Computed values

With PBEsol ΔSCF on r2SCAN+rVV10 geometries, we obtain for a C atom (in C6H18MoN3; bonded to 3 H and N; one of 6 alike) of reacted Mo(NMe2)4 (split into C6H18MoN3 (on O) and C2H6N (on Si)) on dehydrated amorphous SiO<sub>2</sub> with strained, exposed Si sites and 1.4 free OH/nm² (surface coverage 0.69 nm⁻²) (remark: its lab check passed, but had no case like this; one small patch, and a learned potential made the glass; the surface is metastable, as it has a lower form; other products may be lower) a core-level C 1s binding energy (from the vacuum level of the adsorbate-free surface, calibrated to one measured line) of 290.52 eV. Calculations on a C atom (bonded to H, N and C, and to Si of the surface; one of 2 alike) of intact adsorbed pyrrole on bare Si(100) in the p(2×2) buckled-dimer reconstruction (surface coverage 0.85 nm⁻²) with PBEsol ΔSCF on r2SCAN+rVV10 geometries yield a core-level C 1s binding energy (from the vacuum level of the adsorbate-free surface, calibrated to one measured line) of 289.91 eV. With RPBE ΔSCF on r2SCAN+rVV10 geometries, we obtain for a C atom (bonded to O and Mo, and to 3 Mo of the surface; C-O 1.36 Å, C-Mo 2.51 Å, C-surface Mo 2.02 to 2.28 Å; one of 2 alike) of intact adsorbed Mo(CO)6 on bare Mo(110) surface (surface coverage 0.89 nm⁻²) (remark: its lab check passed, but had no case like this; partly dissociated, with a bond stretched by over 18%) a core-level C 1s binding energy (from the Fermi level, calibrated to one measured line) of 284.31 eV. Calculations on a C atom (in CH3; bonded to 3 H, and to 3 W of the surface) of the adsorbed product of the step SiMe3* → SiMe2* + Me* (earlier: SiMe3(NMe2) dissociates at its bond to NMe2) on bare W(110) (coverage 0.88 per nm²) with PBEsol ΔSCF on r2SCAN+rVV10 geometries (remark: its lab check passed, but had no case like this; the product may have lower forms) yield a core-level C 1s binding energy (from the Fermi level, calibrated to one measured line) of 284.64 eV. Calculations on a C atom (bonded to 3 H and Ga; one of 3 alike) of intact adsorbed GaMe3 on hydroxylated alpha-phase Al<sub>2</sub>O<sub>3</sub> (0001) with 15.3 × 10¹⁴ bridging OH groups per cm² (surface coverage 0.73 nm⁻²) with HSE06 ΔSCF on r2SCAN+rVV10 geometries (remark: its lab check passed, but had no case like this) yield a core-level C 1s binding energy (from the vacuum level of the adsorbate-free surface, calibrated to one measured line) of 288.00 eV. Calculations on a C atom (in C3H5O2; bonded to 3 H and C) of reacted EtCOOH (split into C3H5O2 (on Ti) and H (on Ti)) on bare TiN(100) (coverage 0.86 per nm²) with RPBE ΔSCF on r2SCAN+rVV10 geometries (remark: its lab check passed, but had no case like this; other products may be lower; the hole is probably overscreened in this small cell; a charge-transfer final state, so the main line may lie higher) yield a core-level C 1s binding energy (from the Fermi level, calibrated to one measured line) of 286.06 eV. Calculations on a C atom (bonded to 3 H and C) of intact adsorbed EtCOOH on pristine NiAl(110) (surface coverage 1.08 nm⁻²) with RPBE ΔSCF on r2SCAN+rVV10 geometries (remark: its lab check passed, but had no case like this; the hole is probably overscreened in this small cell; a charge-transfer final state, so the main line may lie higher) yield a core-level C 1s binding energy (from the Fermi level, calibrated to one measured line) of 286.07 eV. With HSE06 ΔSCF on r2SCAN+rVV10 geometries, we obtain for a C atom (bonded to 2 H, C and Zn) of intact adsorbed ZnEt2 on bare m-HfO<sub>2</sub>(-111) surface (surface coverage 0.76 nm⁻²) (remark: its lab check passed, but had no case like this) a core-level C 1s binding energy (from the vacuum level of the adsorbate-free surface, calibrated to one measured line) of 288.86 eV. Calculations on a C atom (in CH3S; bonded to 3 H and S) of reacted MeSH (split into CH3S (on Si) and H (on Si)) on clean (010) face of orthorhombic NiSi (Pnma, shortest axis b) (surface coverage 0.89 nm⁻²) with RPBE ΔSCF on r2SCAN+rVV10 geometries (remark: its lab check passed, but had no case like this; the thin slab distorts; the surface is metastable, as it has a lower form; other products may be lower) yield a core-level C 1s binding energy (from the Fermi level, calibrated to one measured line) of 284.88 eV. With PBEsol ΔSCF on r2SCAN+rVV10 geometries, we obtain for a C atom (bonded to 3 H and N; C-N 1.46 Å) of intact adsorbed Zr(NMe2)4 on amorphous Si<sub>3</sub>N<sub>4</sub> slab terminated by NH<sub>2</sub> (4.3 nm⁻²) and NH (4.3 nm⁻²) (surface coverage 0.86 nm⁻²) (remark: its lab check passed, but had no case like this; one small patch, and a learned potential made the glass; the surface is metastable, as it has a lower form; partly dissociated, with a bond stretched by over 18%; a bond of the surface opens) a core-level C 1s binding energy (from the vacuum level of the adsorbate-free surface, calibrated to one measured line) of 289.04 eV. With r2SCAN ΔSCF on r2SCAN+rVV10 geometries, we obtain for a C atom (in C3H9Si; bonded to 3 H and Si; one of 3 alike) of the adsorbed product of the step SiMe3(NMe2) → SiMe3* + NMe2* on bare β-Ga2O3(010) (coverage 0.73 per nm²) (remark: its lab check passed, but had no case like this; the surface is metastable, as it has a lower form; the product may have lower forms) a core-level C 1s binding energy (from the vacuum level of the adsorbate-free surface, calibrated to one measured line) of 289.92 eV. With RPBE ΔSCF on r2SCAN+rVV10 geometries, we obtain for a C atom (in CH; bonded to H, and to 3 Rh of the surface) of reacted CH2 (split into CH (on Rh) and H (on Rh)) on bare Rh(111) surface (surface coverage 1.01 nm⁻²) (remark: other products may be lower) a core-level C 1s binding energy (from the Fermi level, calibrated to one measured line) of 283.46 eV. Calculations on a C atom (bonded to 3 H and Al; one of 2 alike) of intact adsorbed AlMe3 on bare MgO(100) (coverage 0.71 per nm²) with HSE06 ΔSCF on r2SCAN+rVV10 geometries (remark: its lab check passed, but had no case like this) yield a core-level C 1s binding energy (from the vacuum level of the adsorbate-free surface, calibrated to one measured line) of 287.79 eV. With HSE06 ΔSCF, we obtain for the mean line of the regular C atoms inside the 4H-SiC in a stack of 4H-SiC(11-20) surface covered with nitrided SiO<sub>2</sub> (remark: one small model of the interface) a core-level C 1s binding energy (from the valence band maximum of 4H-SiC, calibrated to one measured line) of 281.51 eV. Calculations on a C atom (bonded to 2 H, C and S) of intact adsorbed EtSH on bare Ir(111) surface (surface coverage 0.98 nm⁻²) with RPBE ΔSCF on r2SCAN+rVV10 geometries (remark: its lab check passed, but had no case like this) yield a core-level C 1s binding energy (from the Fermi level, calibrated to one measured line) of 284.90 eV. With RPBE ΔSCF on r2SCAN+rVV10 geometries, we obtain for a C atom (bonded to 3 H and C; C-C 1.54 Å; the higher in binding energy of 2 such; one of 2 alike) of gaseous 2,2,6,6-tetramethyl-3,5-heptanedione (enol) (Hthd) (isolated molecular species) a core-level C 1s binding energy (from the vacuum level, calibrated to one measured line) of 290.37 eV and a core-level C 1s binding-energy shift (relative to C bonded to 4 H in gaseous CH4) of -0.47 eV. Calculations on a C atom (in C6H17N2OZr; bonded to 2 H, N and C; one of 2 alike) of the adsorbed product of the step O-Zr(NEtMe)3* + H2O → O-Zr(NEtMe)2(OH)* + HNEtMe (earlier: Zr(NEtMe)4 binds at O-H and loses NEtMe as HNEtMe) on InGaZnO<sub>4</sub> (amorphous, 6.9 surface OH per nm²) (surface coverage 0.86 nm⁻²) with r2SCAN ΔSCF on r2SCAN+rVV10 geometries (remark: its lab check passed, but had no case like this; one small patch, and a learned potential made the glass; the surface is metastable, as it has a lower form; the product may have lower forms) yield a core-level C 1s binding energy (from the vacuum level of the adsorbate-free surface, calibrated to one measured line) of 290.54 eV. With PBEsol ΔSCF on r2SCAN+rVV10 geometries, we obtain for a C atom (bonded to 3 H and C; one of 2 alike) of gaseous diethoxy(methyl)silane (SiHMe(OEt)2) (isolated molecule) a core-level C 1s binding energy (from the vacuum level, calibrated to one measured line) of 290.64 eV and a core-level C 1s binding-energy shift (relative to C bonded to 4 H in gaseous CH4) of -0.20 eV. Calculations on a C atom (in C4H9O; bonded to 2 H and 2 C; one of 2 alike) of reacted butanal (turned into C4H9O (with H from the slab, on Si)) on Si<sub>0.5</sub>Ge<sub>0.5</sub>(100)-(2×1):H with one H per dimer atom (surface coverage 0.82 nm⁻²) with HSE06 ΔSCF on r2SCAN+rVV10 geometries (remark: one random arrangement of the alloy; other products may be lower) yield a core-level C 1s binding energy (from the vacuum level of the adsorbate-free surface, calibrated to one measured line) of 289.20 eV. With PBEsol ΔSCF on r2SCAN+rVV10 geometries, we obtain for a C atom (bonded to H, O and 2 C) of intact adsorbed iPrOH on bare Ge(100) in the p(2×2) buckled-dimer reconstruction (surface coverage 0.78 nm⁻²) (remark: less sure, as electrons probably drifted into a level that the hole pulls down) a core-level C 1s binding energy (from the vacuum level of the adsorbate-free surface, calibrated to one measured line) of 291.63 eV. Calculations on a C atom (bonded to 3 H and C; one of 4 alike) of intact adsorbed Hf(NEtMe)4 on (111)-oriented CoSi<sub>2</sub> with a bare surface ending in the atomic planes Si, Co, Si (surface coverage 0.91 nm⁻²) with PBEsol ΔSCF on r2SCAN+rVV10 geometries (remark: its lab check passed, but had no case like this; the hole is probably overscreened in this small cell) yield a core-level C 1s binding energy (from the Fermi level, calibrated to one measured line) of 285.40 eV. Calculations on a C atom (bonded to 3 H and C; one of 5 alike) of gaseous pentaethoxotantalum (Ta(OEt)5) (isolated molecular species) with r2SCAN ΔSCF on r2SCAN+rVV10 geometries (remark: its lab check passed, but lacked some of these elements) yield a core-level C 1s binding energy (from the vacuum level, calibrated to one measured line) of 290.34 eV, a core-level C 1s binding-energy shift (relative to C bonded to 4 H in gaseous CH4) of -0.50 eV, an initial-state part of the C 1s shift (relative to C bonded to 4 H in gaseous CH4) of 0.22 eV and a final-state (screening) part of the C 1s shift (relative to C bonded to 4 H in gaseous CH4) of -0.72 eV. With RPBE ΔSCF on r2SCAN+rVV10 geometries, we obtain for a C atom (bonded to H and 2 C; C-C 1.35 to 1.46 Å; one of 2 alike) of gaseous cyclopentadiene (CpH) (isolated molecular species) a core-level C 1s binding energy (from the vacuum level, calibrated to one measured line) of 290.25 eV and a core-level C 1s binding-energy shift (relative to C bonded to 4 H in gaseous CH4) of -0.59 eV. Calculations on a C atom (in C6H6N; bonded to H and 2 C; one of 5 alike) of the adsorbed product of the step OH* + aniline → NHPh* + H2O on hydroxylated wurtzite ZnO(0001), with 5.6 bridging OH per nm² (coverage 0.92 per nm²) with HSE06 ΔSCF on r2SCAN+rVV10 geometries (remark: the slab has an unscreened polarization field; the slab's own field lowers the top's lines by roughly 0.2 eV against the substrate's; the product may have lower forms) yield a core-level C 1s binding energy (from the vacuum level of the adsorbate-free surface, calibrated to one measured line) of 287.50 eV. Calculations on a C atom (bonded to 2 H and 2 C; one of 2 alike) of gaseous 3-hexyne (isolated molecular species) with r2SCAN ΔSCF on r2SCAN+rVV10 geometries yield a core-level C 1s binding energy (from the vacuum level, calibrated to one measured line) of 291.28 eV, a core-level C 1s binding-energy shift (relative to C bonded to 4 H in gaseous CH4) of 0.44 eV, an initial-state part of the C 1s shift (relative to C bonded to 4 H in gaseous CH4) of 1.13 eV and a final-state (screening) part of the C 1s shift (relative to C bonded to 4 H in gaseous CH4) of -0.69 eV. Calculations on a C atom (bonded to H and 2 C; one of 2 alike) of gaseous bis(hexafluoroacetylacetonato)palladium (Pd(hfac)2) (isolated molecule) with PBEsol ΔSCF on r2SCAN+rVV10 geometries (remark: its lab check passed, but lacked some of these elements) yield a core-level C 1s binding energy (from the vacuum level, calibrated to one measured line) of 291.29 eV and a core-level C 1s binding-energy shift (relative to C bonded to 4 H in gaseous CH4) of 0.45 eV. Calculations on a C atom (in C2H6Si; bonded to 3 H and Si; one of 2 alike) of reacted SiMe3Cl (split into C2H6Si (on Co), CH3 (on Co) and Cl (on Co)) on bare Co(0001) surface (surface coverage 1.19 nm⁻²) with RPBE ΔSCF on r2SCAN+rVV10 geometries (remark: its lab check passed, but had no case like this; other products may be lower) yield a core-level C 1s binding energy (from the Fermi level, calibrated to one measured line) of 283.77 eV. Calculations on a C atom (in C8H10ORu; bonded to H, 2 C and Ru; one of 5 alike) of reacted RuCpEt(CO)2 (split into C8H10ORu (on Ru) and CO (on Ru)) on bare Ru(0001) surface (surface coverage 0.99 nm⁻²) with r2SCAN ΔSCF on r2SCAN+rVV10 geometries (remark: its lab check passed, but had no case like this; other products may be lower; a charge-transfer final state, so the main line may lie higher) yield a core-level C 1s binding energy (from the Fermi level, calibrated to one measured line) of 284.74 eV. With RPBE ΔSCF on r2SCAN+rVV10 geometries, we obtain for a C atom (in C5H16NSi2; bonded to 3 H and Si; one of 5 alike) of reacted SiMe3(NHSiMe3) (split into C5H16NSi2 (on Ru) and CH3 (on Ru)) on pristine RuAl(110) (surface coverage 1.00 nm⁻²) (remark: its lab check passed, but had no case like this; other products may be lower) a core-level C 1s binding energy (from the Fermi level, calibrated to one measured line) of 284.16 eV. Calculations on a C atom (bonded to 3 H and N) of gaseous ethylmethylamine (HNEtMe) (isolated molecular species) with HSE06 ΔSCF on r2SCAN+rVV10 geometries yield a core-level C 1s binding energy (from the vacuum level, calibrated to one measured line) of 291.33 eV and a core-level C 1s binding-energy shift (relative to C bonded to 4 H in gaseous CH4) of 0.49 eV. Calculations on a C atom (bonded to 2 H and C) of gaseous 2,4-dimethyl-1,3-pentadiene (Hdmpd) (isolated molecular species) with PBEsol ΔSCF on r2SCAN+rVV10 geometries yield a core-level C 1s binding energy (from the vacuum level, calibrated to one measured line) of 289.47 eV and a core-level C 1s binding-energy shift (relative to C bonded to 4 H in gaseous CH4) of -1.37 eV. Calculations on a C atom (bonded to H, 2 C and Hf; C-C 1.41 to 1.42 Å, C-Hf 2.53 Å; one of 4 alike) of gaseous methoxo(methyl)bis(methylcyclopentadienyl)hafnium (Hf(MeCp)2Me(OMe)) (isolated molecule) with RPBE ΔSCF on r2SCAN+rVV10 geometries (remark: its lab check passed, but lacked some of these elements) yield a core-level C 1s binding energy (from the vacuum level, calibrated to one measured line) of 289.71 eV and a core-level C 1s binding-energy shift (relative to C bonded to 4 H in gaseous CH4) of -1.13 eV.